Relaxed structures from a DFT study of HBr adsorbed on bare Ru(10-10)

They can include metastable forms and reference structures, such as a clean host or a free molecule. Learned potentials proposed many of the starting structures, and made any amorphous part.

A slab (BrHRu64), relaxed in r2SCAN+rVV10 with the first 32 atoms held:
66
Lattice="10.788 0 0 -5.394 8.5036 0 0 0 25" pbc="T T F"
Ru 0 1.063 5
Ru 2.697 1.063 5
Ru 5.394 1.063 5
Ru 8.091 1.063 5
Ru -2.697 5.315 5
Ru 0 5.315 5
Ru 2.697 5.315 5
Ru 5.394 5.315 5
Ru -1.349 3.189 5.779
Ru 1.349 3.189 5.779
Ru 4.045 3.189 5.779
Ru 6.743 3.189 5.779
Ru -4.045 7.441 5.779
Ru -1.349 7.441 5.779
Ru 1.349 7.441 5.779
Ru 4.045 7.441 5.779
Ru 1.349 1.063 7.336
Ru 4.045 1.063 7.336
Ru 6.743 1.063 7.336
Ru 9.44 1.063 7.336
Ru -1.349 5.315 7.336
Ru 1.349 5.315 7.336
Ru 4.045 5.315 7.336
Ru 6.743 5.315 7.336
Ru 0 3.189 8.114
Ru 2.697 3.189 8.114
Ru 5.394 3.189 8.114
Ru 8.091 3.189 8.114
Ru -2.697 7.441 8.114
Ru 0 7.441 8.114
Ru 2.697 7.441 8.114
Ru 5.394 7.441 8.114
Ru 0.001 1.052 9.704
Ru 2.696 1.062 9.702
Ru 5.395 1.068 9.701
Ru 8.092 1.058 9.702
Ru -2.697 5.312 9.703
Ru -0.002 5.314 9.705
Ru 2.701 5.325 9.707
Ru 5.394 5.322 9.704
Ru -1.339 3.188 10.456
Ru 1.349 3.189 10.469
Ru 4.037 3.187 10.455
Ru 6.742 3.19 10.481
Ru -4.034 7.436 10.466
Ru -1.347 7.442 10.479
Ru 1.337 7.444 10.463
Ru 4.045 7.441 10.493
Ru 1.344 1.047 12.01
Ru 6.75 1.043 12.012
Ru 4.041 1.073 12.01
Ru 9.443 1.093 11.995
Ru -1.345 5.311 12.014
Ru 1.355 5.334 12.012
Ru 4.041 5.288 11.999
Ru 6.737 5.343 12.022
Ru 0.011 3.195 12.678
Ru 2.686 3.197 12.678
Ru 5.408 3.163 12.702
Ru 8.075 3.167 12.701
Ru -2.662 7.444 12.696
Ru -0.026 7.442 12.692
Ru 2.707 7.441 12.735
Ru 5.379 7.447 12.738
H 6.738 4.072 13.621
Br 4.047 7.416 14.869

A slab (BrHRu64), relaxed in r2SCAN+rVV10 with the first 32 atoms held:
66
Lattice="10.788 0 0 -5.394 8.5036 0 0 0 25" pbc="T T F"
Ru 0 1.063 5
Ru 2.697 1.063 5
Ru 5.394 1.063 5
Ru 8.091 1.063 5
Ru -2.697 5.315 5
Ru 0 5.315 5
Ru 2.697 5.315 5
Ru 5.394 5.315 5
Ru -1.349 3.189 5.779
Ru 1.349 3.189 5.779
Ru 4.045 3.189 5.779
Ru 6.743 3.189 5.779
Ru -4.045 7.441 5.779
Ru -1.349 7.441 5.779
Ru 1.349 7.441 5.779
Ru 4.045 7.441 5.779
Ru 1.349 1.063 7.336
Ru 4.045 1.063 7.336
Ru 6.743 1.063 7.336
Ru 9.44 1.063 7.336
Ru -1.349 5.315 7.336
Ru 1.349 5.315 7.336
Ru 4.045 5.315 7.336
Ru 6.743 5.315 7.336
Ru 0 3.189 8.114
Ru 2.697 3.189 8.114
Ru 5.394 3.189 8.114
Ru 8.091 3.189 8.114
Ru -2.697 7.441 8.114
Ru 0 7.441 8.114
Ru 2.697 7.441 8.114
Ru 5.394 7.441 8.114
Ru 0 1.054 9.703
Ru 2.696 1.063 9.701
Ru 5.395 1.065 9.703
Ru 8.091 1.054 9.701
Ru -2.703 5.314 9.708
Ru 0.002 5.316 9.702
Ru 2.704 5.324 9.71
Ru 5.395 5.328 9.709
Ru -1.347 3.192 10.463
Ru 1.348 3.19 10.467
Ru 4.046 3.187 10.474
Ru 6.743 3.187 10.478
Ru -4.032 7.441 10.467
Ru -1.349 7.442 10.479
Ru 1.337 7.442 10.461
Ru 4.042 7.443 10.49
Ru 1.344 1.048 12.011
Ru 6.756 1.037 12.012
Ru 4.039 1.057 12.015
Ru 9.438 1.087 11.996
Ru -1.347 5.313 12.017
Ru 1.353 5.335 12.014
Ru 4.026 5.301 12.007
Ru 6.758 5.338 12.025
Ru 5.398 3.149 12.678
Ru 0.005 3.192 12.675
Ru 2.676 3.183 12.673
Ru 8.102 3.181 12.672
Ru -2.665 7.443 12.7
Ru -0.026 7.44 12.696
Ru 2.705 7.441 12.746
Ru 5.381 7.472 12.736
H 5.43 4.804 13.345
Br 4.033 7.479 14.876

A slab (BrHRu64), relaxed in r2SCAN+rVV10 with the first 32 atoms held:
66
Lattice="10.788 0 0 -5.394 8.5036 0 0 0 25" pbc="T T F"
Ru 0 1.063 5
Ru 2.697 1.063 5
Ru 5.394 1.063 5
Ru 8.091 1.063 5
Ru -2.697 5.315 5
Ru 0 5.315 5
Ru 2.697 5.315 5
Ru 5.394 5.315 5
Ru -1.349 3.189 5.779
Ru 1.349 3.189 5.779
Ru 4.045 3.189 5.779
Ru 6.743 3.189 5.779
Ru -4.045 7.441 5.779
Ru -1.349 7.441 5.779
Ru 1.349 7.441 5.779
Ru 4.045 7.441 5.779
Ru 1.349 1.063 7.336
Ru 4.045 1.063 7.336
Ru 6.743 1.063 7.336
Ru 9.44 1.063 7.336
Ru -1.349 5.315 7.336
Ru 1.349 5.315 7.336
Ru 4.045 5.315 7.336
Ru 6.743 5.315 7.336
Ru 0 3.189 8.114
Ru 2.697 3.189 8.114
Ru 5.394 3.189 8.114
Ru 8.091 3.189 8.114
Ru -2.697 7.441 8.114
Ru 0 7.441 8.114
Ru 2.697 7.441 8.114
Ru 5.394 7.441 8.114
Ru -0.001 1.063 9.7
Ru 2.7 1.064 9.702
Ru 5.395 1.074 9.708
Ru 8.09 1.073 9.704
Ru -2.701 5.306 9.703
Ru -0.001 5.314 9.704
Ru 2.7 5.314 9.701
Ru 5.392 5.309 9.709
Ru -1.336 3.188 10.46
Ru 1.349 3.185 10.478
Ru 4.036 3.187 10.48
Ru 6.744 3.189 10.495
Ru -4.042 7.442 10.467
Ru -1.35 7.439 10.469
Ru 1.349 7.438 10.464
Ru 4.04 7.442 10.469
Ru 6.74 1.037 12.002
Ru 1.345 1.056 12.016
Ru 4.048 1.064 12.017
Ru 9.438 1.074 12.011
Ru -1.355 5.288 12.011
Ru 1.35 5.313 12.016
Ru 4.011 5.309 12.018
Ru 6.774 5.335 12.01
Ru 0.027 3.189 12.696
Ru 2.659 3.172 12.697
Ru 5.411 3.179 12.739
Ru 8.096 3.19 12.744
Ru -2.686 7.45 12.68
Ru -0.006 7.432 12.675
Ru 2.696 7.455 12.677
Ru 5.39 7.453 12.682
H 5.352 4.982 13.275
Br 6.816 2.808 14.86

A slab (BrHRu64), relaxed in r2SCAN+rVV10 with the first 32 atoms held:
66
Lattice="10.788 0 0 -5.394 8.5036 0 0 0 25" pbc="T T F"
Ru 0 1.063 5
Ru 2.697 1.063 5
Ru 5.394 1.063 5
Ru 8.091 1.063 5
Ru -2.697 5.315 5
Ru 0 5.315 5
Ru 2.697 5.315 5
Ru 5.394 5.315 5
Ru -1.349 3.189 5.779
Ru 1.349 3.189 5.779
Ru 4.045 3.189 5.779
Ru 6.743 3.189 5.779
Ru -4.045 7.441 5.779
Ru -1.349 7.441 5.779
Ru 1.349 7.441 5.779
Ru 4.045 7.441 5.779
Ru 1.349 1.063 7.336
Ru 4.045 1.063 7.336
Ru 6.743 1.063 7.336
Ru 9.44 1.063 7.336
Ru -1.349 5.315 7.336
Ru 1.349 5.315 7.336
Ru 4.045 5.315 7.336
Ru 6.743 5.315 7.336
Ru 0 3.189 8.114
Ru 2.697 3.189 8.114
Ru 5.394 3.189 8.114
Ru 8.091 3.189 8.114
Ru -2.697 7.441 8.114
Ru 0 7.441 8.114
Ru 2.697 7.441 8.114
Ru 5.394 7.441 8.114
Ru 0.002 1.06 9.704
Ru 2.695 1.062 9.706
Ru 5.396 1.062 9.706
Ru 8.089 1.06 9.704
Ru -2.7 5.316 9.705
Ru 0.004 5.316 9.705
Ru 2.696 5.317 9.706
Ru 5.395 5.317 9.706
Ru -1.348 3.193 10.465
Ru 1.35 3.189 10.466
Ru 4.046 3.188 10.467
Ru 6.741 3.189 10.466
Ru -4.044 7.442 10.486
Ru -1.348 7.441 10.48
Ru 1.347 7.442 10.486
Ru 4.046 7.441 10.481
Ru 1.351 1.072 12.019
Ru 4.046 1.068 12.019
Ru 6.741 1.072 12.019
Ru 9.44 1.093 11.997
Ru -1.348 5.309 12.019
Ru 1.345 5.307 12.017
Ru 4.046 5.291 12.008
Ru 6.746 5.307 12.017
Ru -0.004 3.188 12.691
Ru 2.696 3.188 12.691
Ru 5.395 3.188 12.691
Ru 8.095 3.188 12.691
Ru -2.676 7.44 12.69
Ru -0.021 7.44 12.69
Ru 2.704 7.441 12.687
Ru 5.387 7.442 12.687
Br 4.046 7.495 15.007
H 9.44 0.419 15.267

A slab (BrHRu64), relaxed in r2SCAN+rVV10 with the first 32 atoms held:
66
Lattice="10.788 0 0 -5.394 8.5036 0 0 0 25" pbc="T T F"
Ru 0 1.063 5
Ru 2.697 1.063 5
Ru 5.394 1.063 5
Ru 8.091 1.063 5
Ru -2.697 5.315 5
Ru 0 5.315 5
Ru 2.697 5.315 5
Ru 5.394 5.315 5
Ru -1.349 3.189 5.779
Ru 1.349 3.189 5.779
Ru 4.045 3.189 5.779
Ru 6.743 3.189 5.779
Ru -4.045 7.441 5.779
Ru -1.349 7.441 5.779
Ru 1.349 7.441 5.779
Ru 4.045 7.441 5.779
Ru 1.349 1.063 7.336
Ru 4.045 1.063 7.336
Ru 6.743 1.063 7.336
Ru 9.44 1.063 7.336
Ru -1.349 5.315 7.336
Ru 1.349 5.315 7.336
Ru 4.045 5.315 7.336
Ru 6.743 5.315 7.336
Ru 0 3.189 8.114
Ru 2.697 3.189 8.114
Ru 5.394 3.189 8.114
Ru 8.091 3.189 8.114
Ru -2.697 7.441 8.114
Ru 0 7.441 8.114
Ru 2.697 7.441 8.114
Ru 5.394 7.441 8.114
Ru 0.002 1.064 9.702
Ru 2.704 1.072 9.71
Ru 5.395 1.076 9.709
Ru 8.085 1.062 9.707
Ru -2.698 5.315 9.701
Ru 0.001 5.316 9.703
Ru 2.696 5.306 9.701
Ru 5.394 5.306 9.703
Ru -1.349 3.19 10.479
Ru 1.337 3.19 10.461
Ru 4.042 3.191 10.49
Ru 6.756 3.189 10.467
Ru -4.046 7.442 10.467
Ru -1.348 7.438 10.474
Ru 1.349 7.439 10.478
Ru 4.047 7.444 10.462
Ru 4.026 1.049 12.007
Ru 1.353 1.082 12.014
Ru 6.758 1.086 12.025
Ru 9.441 1.061 12.017
Ru -1.355 5.309 12.015
Ru 1.362 5.289 12.012
Ru 4.045 5.338 11.996
Ru 6.738 5.299 12.012
Ru -0.027 3.188 12.696
Ru 2.705 3.189 12.746
Ru 5.381 3.22 12.735
Ru 8.123 3.191 12.7
Ru -2.718 7.434 12.673
Ru 0.004 7.401 12.678
Ru 2.708 7.433 12.672
Ru 5.399 7.444 12.675
H 5.431 0.553 13.346
Br 4.032 3.226 14.877

A slab (BrHRu64), relaxed in r2SCAN+rVV10 with the first 32 atoms held:
66
Lattice="10.788 0 0 -5.394 8.5036 0 0 0 25" pbc="T T F"
Ru 0 1.063 5
Ru 2.697 1.063 5
Ru 5.394 1.063 5
Ru 8.091 1.063 5
Ru -2.697 5.315 5
Ru 0 5.315 5
Ru 2.697 5.315 5
Ru 5.394 5.315 5
Ru -1.349 3.189 5.779
Ru 1.349 3.189 5.779
Ru 4.045 3.189 5.779
Ru 6.743 3.189 5.779
Ru -4.045 7.441 5.779
Ru -1.349 7.441 5.779
Ru 1.349 7.441 5.779
Ru 4.045 7.441 5.779
Ru 1.349 1.063 7.336
Ru 4.045 1.063 7.336
Ru 6.743 1.063 7.336
Ru 9.44 1.063 7.336
Ru -1.349 5.315 7.336
Ru 1.349 5.315 7.336
Ru 4.045 5.315 7.336
Ru 6.743 5.315 7.336
Ru 0 3.189 8.114
Ru 2.697 3.189 8.114
Ru 5.394 3.189 8.114
Ru 8.091 3.189 8.114
Ru -2.697 7.441 8.114
Ru 0 7.441 8.114
Ru 2.697 7.441 8.114
Ru 5.394 7.441 8.114
Ru 0 1.053 9.703
Ru 2.696 1.067 9.701
Ru 5.396 1.067 9.701
Ru 8.092 1.053 9.703
Ru -2.701 5.314 9.706
Ru 0.005 5.314 9.706
Ru 2.696 5.322 9.705
Ru 5.395 5.322 9.705
Ru -1.348 3.191 10.466
Ru 1.341 3.188 10.459
Ru 4.046 3.19 10.477
Ru 6.751 3.188 10.459
Ru -4.034 7.442 10.465
Ru -1.348 7.444 10.479
Ru 1.338 7.443 10.465
Ru 4.046 7.438 10.494
Ru 1.338 1.054 12.01
Ru 4.046 1.061 12.014
Ru 6.753 1.054 12.01
Ru 9.44 1.088 11.998
Ru -1.348 5.314 12.016
Ru 1.35 5.33 12.012
Ru 4.045 5.306 12.005
Ru 6.742 5.33 12.011
Ru 0 3.196 12.678
Ru 2.703 3.165 12.703
Ru 5.388 3.166 12.702
Ru 8.091 3.196 12.678
Ru -2.67 7.441 12.693
Ru -0.027 7.441 12.693
Ru 2.703 7.44 12.739
Ru 5.388 7.44 12.739
H 4.045 4.044 13.627
Br 4.046 7.438 14.869

A slab (BrHRu64), relaxed in rev-vdW-DF2 with the first 32 atoms held:
66
Lattice="10.8452 0 0 -5.4226 8.5487 0 0 0 25.1325" pbc="T T F"
Ru 0 1.069 5.027
Ru 2.711 1.069 5.027
Ru 5.423 1.069 5.027
Ru 8.134 1.069 5.027
Ru -2.711 5.343 5.027
Ru 0 5.343 5.027
Ru 2.711 5.343 5.027
Ru 5.423 5.343 5.027
Ru -1.356 3.206 5.81
Ru 1.356 3.206 5.81
Ru 4.066 3.206 5.81
Ru 6.779 3.206 5.81
Ru -4.066 7.48 5.81
Ru -1.356 7.48 5.81
Ru 1.356 7.48 5.81
Ru 4.066 7.48 5.81
Ru 1.356 1.069 7.375
Ru 4.066 1.069 7.375
Ru 6.779 1.069 7.375
Ru 9.49 1.069 7.375
Ru -1.356 5.343 7.375
Ru 1.356 5.343 7.375
Ru 4.066 5.343 7.375
Ru 6.779 5.343 7.375
Ru 0 3.206 8.157
Ru 2.711 3.206 8.157
Ru 5.423 3.206 8.157
Ru 8.134 3.206 8.157
Ru -2.711 7.48 8.157
Ru 0 7.48 8.157
Ru 2.711 7.48 8.157
Ru 5.423 7.48 8.157
Ru 0.002 1.067 9.75
Ru 2.71 1.068 9.752
Ru 5.424 1.068 9.752
Ru 8.132 1.067 9.75
Ru -2.715 5.345 9.752
Ru 0.003 5.345 9.752
Ru 2.711 5.345 9.752
Ru 5.423 5.345 9.752
Ru -1.356 3.209 10.515
Ru 1.357 3.206 10.516
Ru 4.067 3.205 10.517
Ru 6.777 3.206 10.516
Ru -4.067 7.481 10.537
Ru -1.356 7.48 10.529
Ru 1.356 7.481 10.537
Ru 4.067 7.481 10.532
Ru 1.359 1.077 12.077
Ru 4.067 1.074 12.078
Ru 6.775 1.077 12.077
Ru 9.49 1.096 12.058
Ru -1.356 5.337 12.078
Ru 1.351 5.335 12.075
Ru 4.067 5.319 12.067
Ru 6.783 5.335 12.075
Ru -0.003 3.205 12.757
Ru 2.71 3.206 12.757
Ru 5.424 3.206 12.758
Ru 8.137 3.205 12.757
Ru -2.69 7.479 12.754
Ru -0.021 7.479 12.754
Ru 2.716 7.481 12.752
Ru 5.418 7.481 12.752
Br 4.067 7.441 15.064
H 9.489 0.301 15.485

A slab (BrHRu64), relaxed in vdW-DF2 with the first 32 atoms held:
66
Lattice="11.1785 0 0 -5.5893 8.8114 0 0 0 25.905" pbc="T T F"
Ru 0 1.101 5.181
Ru 2.795 1.101 5.181
Ru 5.589 1.101 5.181
Ru 8.384 1.101 5.181
Ru -2.795 5.507 5.181
Ru 0 5.507 5.181
Ru 2.795 5.507 5.181
Ru 5.589 5.507 5.181
Ru -1.398 3.304 5.988
Ru 1.398 3.304 5.988
Ru 4.191 3.304 5.988
Ru 6.987 3.304 5.988
Ru -4.191 7.71 5.988
Ru -1.398 7.71 5.988
Ru 1.398 7.71 5.988
Ru 4.191 7.71 5.988
Ru 1.398 1.101 7.602
Ru 4.191 1.101 7.602
Ru 6.987 1.101 7.602
Ru 9.782 1.101 7.602
Ru -1.398 5.507 7.602
Ru 1.398 5.507 7.602
Ru 4.191 5.507 7.602
Ru 6.987 5.507 7.602
Ru 0 3.304 8.408
Ru 2.795 3.304 8.408
Ru 5.589 3.304 8.408
Ru 8.384 3.304 8.408
Ru -2.795 7.71 8.408
Ru 0 7.71 8.408
Ru 2.795 7.71 8.408
Ru 5.589 7.71 8.408
Ru 0 1.102 10.052
Ru 2.793 1.099 10.052
Ru 5.591 1.099 10.051
Ru 8.384 1.102 10.052
Ru -2.797 5.51 10.051
Ru 0.003 5.51 10.051
Ru 2.795 5.507 10.052
Ru 5.589 5.507 10.052
Ru -1.397 3.309 10.838
Ru 1.398 3.305 10.837
Ru 4.192 3.302 10.839
Ru 6.986 3.305 10.837
Ru -1.397 7.71 10.849
Ru -4.198 7.711 10.865
Ru 1.404 7.711 10.865
Ru 4.192 7.71 10.853
Ru 9.781 1.123 12.441
Ru 4.192 5.489 12.445
Ru 1.401 1.114 12.458
Ru 4.192 1.107 12.459
Ru 6.983 1.114 12.458
Ru -1.397 5.503 12.46
Ru 1.393 5.496 12.458
Ru 6.991 5.496 12.458
Ru -0.003 3.304 13.149
Ru 2.796 3.305 13.15
Ru 5.588 3.305 13.15
Ru 8.387 3.304 13.149
Ru -2.779 7.711 13.144
Ru -0.015 7.711 13.144
Ru 2.784 7.711 13.139
Ru 5.6 7.711 13.139
Br 4.192 7.66 15.851
H 9.781 0.264 16.171

A slab (BrHRu64), relaxed in RPBE with the first 32 atoms held:
66
Lattice="10.939 0 0 -5.4695 8.6226 0 0 0 25.35" pbc="T T F"
Ru 0 1.078 5.07
Ru 2.735 1.078 5.07
Ru 5.47 1.078 5.07
Ru 8.204 1.078 5.07
Ru -2.735 5.389 5.07
Ru 0 5.389 5.07
Ru 2.735 5.389 5.07
Ru 5.47 5.389 5.07
Ru -1.368 3.234 5.86
Ru 1.368 3.234 5.86
Ru 4.102 3.234 5.86
Ru 6.837 3.234 5.86
Ru -4.102 7.545 5.86
Ru -1.368 7.545 5.86
Ru 1.368 7.545 5.86
Ru 4.102 7.545 5.86
Ru 1.368 1.078 7.439
Ru 4.102 1.078 7.439
Ru 6.837 1.078 7.439
Ru 9.572 1.078 7.439
Ru -1.368 5.389 7.439
Ru 1.368 5.389 7.439
Ru 4.102 5.389 7.439
Ru 6.837 5.389 7.439
Ru 0 3.234 8.228
Ru 2.735 3.234 8.228
Ru 5.47 3.234 8.228
Ru 8.204 3.234 8.228
Ru -2.735 7.545 8.228
Ru 0 7.545 8.228
Ru 2.735 7.545 8.228
Ru 5.47 7.545 8.228
Ru 0.001 1.076 9.837
Ru 2.732 1.076 9.837
Ru 5.472 1.076 9.837
Ru 8.203 1.076 9.837
Ru -2.738 5.391 9.837
Ru 0.003 5.391 9.837
Ru 2.734 5.391 9.837
Ru 5.47 5.391 9.837
Ru -1.367 3.236 10.609
Ru 1.368 3.234 10.609
Ru 4.102 3.232 10.61
Ru 6.836 3.234 10.609
Ru -4.105 7.545 10.634
Ru -1.367 7.545 10.622
Ru 1.37 7.545 10.634
Ru 4.102 7.545 10.626
Ru 1.37 1.086 12.183
Ru 4.102 1.083 12.183
Ru 6.834 1.086 12.183
Ru 9.572 1.1 12.166
Ru -1.367 5.384 12.183
Ru 1.363 5.381 12.181
Ru 4.102 5.368 12.17
Ru 6.841 5.381 12.181
Ru -0.003 3.233 12.861
Ru 2.735 3.233 12.861
Ru 5.469 3.233 12.861
Ru 8.207 3.233 12.861
Ru -2.716 7.545 12.861
Ru -0.019 7.545 12.861
Ru 2.737 7.545 12.864
Ru 5.468 7.545 12.864
Br 4.102 7.403 15.308
H 9.572 0.135 15.852

A slab (BrHRu64), relaxed in rev-vdW-DF2 with the first 32 atoms held:
66
Lattice="10.8452 0 0 -5.4226 8.5487 0 0 0 25.1325" pbc="T T F"
Ru 0 1.069 5.027
Ru 2.711 1.069 5.027
Ru 5.423 1.069 5.027
Ru 8.134 1.069 5.027
Ru -2.711 5.343 5.027
Ru 0 5.343 5.027
Ru 2.711 5.343 5.027
Ru 5.423 5.343 5.027
Ru -1.356 3.206 5.81
Ru 1.356 3.206 5.81
Ru 4.066 3.206 5.81
Ru 6.779 3.206 5.81
Ru -4.066 7.48 5.81
Ru -1.356 7.48 5.81
Ru 1.356 7.48 5.81
Ru 4.066 7.48 5.81
Ru 1.356 1.069 7.375
Ru 4.066 1.069 7.375
Ru 6.779 1.069 7.375
Ru 9.49 1.069 7.375
Ru -1.356 5.343 7.375
Ru 1.356 5.343 7.375
Ru 4.066 5.343 7.375
Ru 6.779 5.343 7.375
Ru 0 3.206 8.157
Ru 2.711 3.206 8.157
Ru 5.423 3.206 8.157
Ru 8.134 3.206 8.157
Ru -2.711 7.48 8.157
Ru 0 7.48 8.157
Ru 2.711 7.48 8.157
Ru 5.423 7.48 8.157
Ru -0.001 1.059 9.75
Ru 2.711 1.072 9.748
Ru 5.424 1.072 9.748
Ru 8.135 1.059 9.749
Ru -2.716 5.342 9.752
Ru 0.005 5.342 9.752
Ru 2.712 5.35 9.751
Ru 5.422 5.35 9.751
Ru -1.355 3.208 10.516
Ru 1.348 3.204 10.512
Ru 4.067 3.206 10.526
Ru 6.786 3.204 10.511
Ru -4.057 7.481 10.516
Ru -1.355 7.482 10.529
Ru 1.346 7.481 10.516
Ru 4.067 7.478 10.545
Ru 1.347 1.059 12.069
Ru 4.067 1.067 12.072
Ru 6.787 1.059 12.069
Ru 9.49 1.095 12.056
Ru -1.355 5.341 12.074
Ru 4.067 5.333 12.063
Ru 1.356 5.357 12.071
Ru 6.778 5.357 12.071
Ru 0.002 3.213 12.744
Ru 8.132 3.213 12.744
Ru 2.711 3.182 12.768
Ru 5.423 3.182 12.768
Ru -2.684 7.48 12.758
Ru -0.027 7.48 12.758
Ru 2.716 7.482 12.804
Ru 5.419 7.481 12.804
H 4.066 4.095 13.678
Br 4.067 7.473 14.936

A slab (BrHRu64), relaxed in vdW-DF2 with the first 32 atoms held:
66
Lattice="11.1785 0 0 -5.5893 8.8114 0 0 0 25.905" pbc="T T F"
Ru 0 1.101 5.181
Ru 2.795 1.101 5.181
Ru 5.589 1.101 5.181
Ru 8.384 1.101 5.181
Ru -2.795 5.507 5.181
Ru 0 5.507 5.181
Ru 2.795 5.507 5.181
Ru 5.589 5.507 5.181
Ru -1.398 3.304 5.988
Ru 1.398 3.304 5.988
Ru 4.191 3.304 5.988
Ru 6.987 3.304 5.988
Ru -4.191 7.71 5.988
Ru -1.398 7.71 5.988
Ru 1.398 7.71 5.988
Ru 4.191 7.71 5.988
Ru 1.398 1.101 7.602
Ru 4.191 1.101 7.602
Ru 6.987 1.101 7.602
Ru 9.782 1.101 7.602
Ru -1.398 5.507 7.602
Ru 1.398 5.507 7.602
Ru 4.191 5.507 7.602
Ru 6.987 5.507 7.602
Ru 0 3.304 8.408
Ru 2.795 3.304 8.408
Ru 5.589 3.304 8.408
Ru 8.384 3.304 8.408
Ru -2.795 7.71 8.408
Ru 0 7.71 8.408
Ru 2.795 7.71 8.408
Ru 5.589 7.71 8.408
Ru -0.001 1.09 10.052
Ru 2.792 1.106 10.05
Ru 5.593 1.106 10.05
Ru 8.385 1.09 10.052
Ru -2.796 5.511 10.051
Ru 0.002 5.511 10.051
Ru 2.794 5.51 10.053
Ru 5.59 5.51 10.053
Ru -1.397 3.308 10.84
Ru 1.381 3.304 10.822
Ru 7.004 3.304 10.822
Ru -4.184 7.711 10.845
Ru -1.397 7.711 10.85
Ru 1.39 7.711 10.845
Ru 4.192 3.301 10.857
Ru 4.192 7.712 10.868
Ru 1.395 1.098 12.45
Ru 4.192 1.09 12.449
Ru 6.989 1.098 12.45
Ru 9.781 1.131 12.432
Ru 4.192 5.497 12.423
Ru -1.397 5.505 12.455
Ru 1.406 5.513 12.45
Ru 6.979 5.513 12.45
Ru 0.002 3.308 13.138
Ru 8.382 3.308 13.138
Ru -2.767 7.708 13.149
Ru -0.028 7.708 13.149
Ru 2.816 3.299 13.181
Ru 5.568 3.299 13.18
Ru 2.797 7.709 13.2
Ru 5.587 7.709 13.199
H 4.191 3.406 14.398
Br 4.193 7.714 15.427

A slab (BrHRu64), relaxed in RPBE with the first 32 atoms held:
66
Lattice="10.939 0 0 -5.4695 8.6226 0 0 0 25.35" pbc="T T F"
Ru 0 1.078 5.07
Ru 2.735 1.078 5.07
Ru 5.47 1.078 5.07
Ru 8.204 1.078 5.07
Ru -2.735 5.389 5.07
Ru 0 5.389 5.07
Ru 2.735 5.389 5.07
Ru 5.47 5.389 5.07
Ru -1.368 3.234 5.86
Ru 1.368 3.234 5.86
Ru 4.102 3.234 5.86
Ru 6.837 3.234 5.86
Ru -4.102 7.545 5.86
Ru -1.368 7.545 5.86
Ru 1.368 7.545 5.86
Ru 4.102 7.545 5.86
Ru 1.368 1.078 7.439
Ru 4.102 1.078 7.439
Ru 6.837 1.078 7.439
Ru 9.572 1.078 7.439
Ru -1.368 5.389 7.439
Ru 1.368 5.389 7.439
Ru 4.102 5.389 7.439
Ru 6.837 5.389 7.439
Ru 0 3.234 8.228
Ru 2.735 3.234 8.228
Ru 5.47 3.234 8.228
Ru 8.204 3.234 8.228
Ru -2.735 7.545 8.228
Ru 0 7.545 8.228
Ru 2.735 7.545 8.228
Ru 5.47 7.545 8.228
Ru -0.001 1.068 9.836
Ru 2.733 1.081 9.834
Ru 5.471 1.081 9.834
Ru 8.205 1.067 9.836
Ru -2.74 5.389 9.839
Ru 0.006 5.389 9.839
Ru 2.735 5.397 9.837
Ru 5.47 5.397 9.837
Ru -1.367 3.236 10.608
Ru 1.359 3.232 10.603
Ru 4.102 3.234 10.618
Ru 6.845 3.232 10.603
Ru -4.093 7.546 10.611
Ru -1.367 7.547 10.622
Ru 1.359 7.546 10.611
Ru 4.102 7.541 10.64
Ru 1.358 1.069 12.173
Ru 4.102 1.076 12.176
Ru 6.847 1.069 12.173
Ru 9.572 1.103 12.16
Ru -1.367 5.388 12.179
Ru 1.368 5.404 12.175
Ru 4.102 5.38 12.171
Ru 6.837 5.404 12.175
Ru 0.002 3.241 12.847
Ru 8.203 3.241 12.847
Ru 2.739 3.209 12.874
Ru 5.465 3.209 12.874
Ru -2.706 7.545 12.864
Ru -0.029 7.545 12.864
Ru 2.744 7.547 12.917
Ru 5.461 7.547 12.917
H 4.102 4.112 13.778
Br 4.103 7.551 15.086
